{"compound": "ZrSiO4 (zirconium(IV) silicate)", "space_group": "I41/amd, tetragonal", "system": "vacancy–Y defect pair (VO–YZr), charge 0, spin 1/2, about Cs symmetry, nucleus: O with 1 Si at 1.61 Å and 2 Zr at 2.15 to 2.30 Å, 1.61 Å from the atom with the most spin, mean of 2 alike", "method": "HSE06 hybrid DFT", "remark": "this charge is never the stable one", "PAW-sphere p spin population of the atom [electrons]": 0.044}
{"compound": "InGaZnO4 (indium gallium zinc oxide)", "space_group": "P2/m, monoclinic", "system": "Sn–Li defect pair (SnGa–LiZn), Ga and Zn ordered in rows, charge +1, spin 1/2, about C1 symmetry, nucleus: O with 2 Ga at 1.97 to 1.98 Å and 1 Li at 2.14 Å, with the most spin", "method": "HSE06 hybrid DFT", "PAW-sphere p spin population of the atom [electrons]": 0.663}
{"compound": "monoclinic zirconium(IV) oxide", "system": "vacancy–Ca defect pair (VO–CaZr), charge +1, spin 1/2, on the O site with 3 Zr at a mean 2.09 Å, about C1 symmetry, nucleus: O with 2 Zr at 1.98 to 2.08 Å and 1 Ca at 2.27 Å, 2.83 Å from the atom with the most spin", "method": "HSE06 hybrid DFT", "remark": "this charge is never the stable one", "PAW-sphere p spin population of the atom [electrons]": 0.027}
{"compound": "monoclinic hafnium(IV) oxide", "system": "Pd at the Hf position (PdHf), charge -1, spin 1/2, about C1 symmetry, nucleus: O with 3 Hf at 2.14 to 2.29 Å and 1 Pd at 2.19 Å, 2.19 Å from the atom with the most spin", "method": "HSE06 hybrid DFT", "PAW-sphere p spin population of the atom [electrons]": 0.009}
{"compound": "h-BN", "space_group": "P63/mmc", "system": "B on N's site next to interstitial H, at the measured lattice, charge 0, spin 1/2, about Cs symmetry, nucleus: N with 3 B at 1.45 Å, 3.26 Å from the atom with the most spin, mean of 2 alike", "method": "HSE06 hybrid DFT", "PAW-sphere p spin population of the atom [electrons]": 0.009}
{"compound": "HfZrO4 (hafnium zirconate)", "space_group": "Pc, monoclinic", "system": "N–F defect pair (NO–FO), polar orthorhombic phase, Hf and Zr in alternate (001) planes, charge +1, spin 1/2, on the O site with 1 Hf and 2 Zr at a mean 2.11 Å and the O site with 2 Hf and 1 Zr at a mean 2.11 Å, about C1 symmetry, nucleus: O with 2 Hf at 2.14 to 2.23 Å and 2 Zr at 2.14 to 2.26 Å, 2.79 Å from the atom with the most spin", "method": "HSE06 hybrid DFT", "remark": "this charge is never the stable one", "PAW-sphere p spin population of the atom [electrons]": 0.019}
{"compound": "wurtzite AlN", "space_group": "P63mc", "system": "Hf on Al's site next to a vacancy of Al, charge +1, spin 3/2, about Cs symmetry, nucleus: N with 2 Al at 1.84 Å and 1 Hf at 1.96 Å, 3.27 Å from the atom with the most spin", "method": "HSE06 hybrid DFT", "remark": "the ground state is unsure", "PAW-sphere p spin population of the atom [electrons]": 0.105}
{"compound": "rutile TiO2", "space_group": "P42/mnm", "system": "Fe on Ti's site, charge -1, spin 5/2, about D2h symmetry, nucleus: O with 2 Ti at 1.90 to 1.92 Å and 1 Fe at 2.00 Å, 2.0 Å from the atom with the most spin, mean of 4 alike", "method": "HSE06 hybrid DFT", "PAW-sphere p spin population of the atom [electrons]": 0.084}
{"compound": "corundum (aluminum(III) oxide)", "system": "Si–Hf defect pair (SiAl–HfAl), charge +1, spin 1/2, about C3 symmetry, nucleus: O with 1 Si at 1.68 Å and 3 Al at 1.91 to 2.10 Å, 1.68 Å from the atom with the most spin, mean of 3 alike", "method": "HSE06 hybrid DFT", "remark": "this charge is never the stable one", "PAW-sphere p spin population of the atom [electrons]": 0.017}
{"compound": "monoclinic gallium sesquioxide", "system": "Li–Be defect pair (Li_i–Be_Ga), charge +1, spin 1/2, on the Ga site with 4 O at a mean 1.84 Å, about Cs symmetry, nucleus: O with 1 Be at 1.56 Å and 2 Ga at 1.83 to 1.94 Å, 2.93 Å from the atom with the most spin, mean of 2 alike", "method": "HSE06 hybrid DFT", "PAW-sphere p spin population of the atom [electrons]": 0.021}
{"compound": "rutile germanium(IV) oxide", "space_group": "P42/mnm, tetragonal", "system": "Cd at the Ge position (CdGe), charge -1, spin 1/2, about D2h symmetry, nucleus: O with 2 Ge at 1.83 to 1.85 Å and 1 Cd at 2.07 Å, 2.07 Å from the atom with the most spin, mean of 4 alike", "method": "HSE06 hybrid DFT", "PAW-sphere p spin population of the atom [electrons]": 0.159}
{"compound": "wurtzite gallium mononitride", "system": "Li–Ge defect pair (LiGa–GeGa), charge +1, spin 1, about C1 symmetry, nucleus: N with 3 Ga at 1.95 to 1.96 Å and 1 Li at 2.22 Å, 3.54 Å from the atom with the most spin", "method": "HSE06 hybrid DFT", "PAW-sphere p spin population of the atom [electrons]": 0.506}